a Zn/InAs(001) Schottky contact was studied in r2SCAN with HSE06 band edges (remark: this method failed a lab check: a barrier's change between two contacts on one III–V crystal; this method failed a lab check: a barrier's change between two nitrides or other such compounds on Si or Ge), where its n-SBH equals -0.40 eV and its p-SBH equals 0.65 eV.